According to r²SCAN+rVV10, monoclinic Na3NpSn2Te6 (No. 12) has a shortest Np–Te distance of 3.05 angstrom, a shortest Sn–Te distance of 3.11 angstrom and a shortest Na–Te distance of 3.21 angstrom.
According to DFT-r2SCAN, YNiGaAl3 (Cmcm) has a shortest Ni–Ga distance of 2.31 angstrom, a shortest Ni–Al distance of 2.38 angstrom, a shortest Ga–Al distance of 2.84 angstrom and a shortest Y–Ga distance of 2.92 angstrom.
At the DFT-r2SCAN level, tetragonal LaZrIr2Zn (No. 119) shows a first-neighbor distance r(Ir–Ir) of 2.62 angstrom, a shortest Ir–Zn distance of 2.67 angstrom, a shortest Zr–Ir distance of 2.67 angstrom and a shortest La–Ir distance of 3.21 angstrom.
At the r²SCAN+rVV10 level, hexagonal NH4In(C2O4)2·2H2O (No. 180) shows a shortest H–O distance of 0.97 angstrom, a shortest N–H distance of 1.03 angstrom, a shortest C–O distance of 1.25 angstrom and a shortest In–O distance of 2.19 angstrom.
According to r²SCAN+rVV10, monoclinic PCl5 (No. 12) has a shortest P–Cl distance of 1.96 angstrom and a first-neighbor distance r(Cl–Cl) of 3.11 angstrom.
According to DFT-r2SCAN, cubic Mg7TiH16 (No. 225) has a shortest Ti–H distance of 1.95 angstrom and a shortest Mg–H distance of 2.02 angstrom.
At the r²SCAN+U level, monoclinic SrFe(TeO3)2 (No. 15) shows a shortest Te–O distance of 1.84 angstrom, a shortest Fe–O distance of 2.01 angstrom and a shortest Sr–O distance of 2.50 angstrom.
According to r²SCAN+rVV10, monoclinic SbTeAt (No. 12) has a shortest Sb–Te distance of 2.84 angstrom and a shortest Sb–At distance of 3.28 angstrom.
According to DFT-r2SCAN, Pt4AgAu4 (I4/mmm) has a first-neighbor distance r(Pt–Pt) of 2.79 angstrom, a first-neighbor distance r(Au–Au) of 2.83 angstrom and a shortest Ag–Au distance of 2.84 angstrom.
According to DFT-r2SCAN, PuAgZnAs2 (P3m1) has a shortest Ag–As distance of 2.62 angstrom, a shortest Zn–As distance of 2.62 angstrom and a shortest Pu–As distance of 2.93 angstrom.
According to DFT-r2SCAN, monoclinic Sr2AgBiO6 (No. 14) has a shortest Ag–O distance of 2.00 angstrom, a shortest Bi–O distance of 2.04 angstrom and a shortest Sr–O distance of 2.46 angstrom.
At the r²SCAN+rVV10 level, trigonal DyHoGeCl2 (No. 156) shows a shortest Ho–Cl distance of 2.79 angstrom, a shortest Dy–Cl distance of 2.80 angstrom and a shortest Ho–Ge distance of 2.82 angstrom.